1. Ga₃AlPAs₃ (Amm2, orthorhombic), neutral aluminum monovacancy, 32-atom supercell, referenced to the pure elements: PW91 (remark: doubtful: it includes the strain energy of another functional's geometry) formation energy E_f 3.6 eV
2. Sn3Ge3N8 (P-6), neutral N vacancy (next to 2 Ge and 1 Sn), 28-atom cell, from the pure elements: TPSS formation energy E_f 1.4 eV